Y4SbTe7 (P-4m2) by r²SCAN+rVV10 => density of states at the Fermi level 0.14 per eV per atom
Pd2LaSrAs2 (P-3m1) by r²SCAN => minimum Pd–As interatomic distance 2.51 Å, minimum La–As interatomic distance 3.22 Å, minimum Sr–Pd interatomic distance 3.32 Å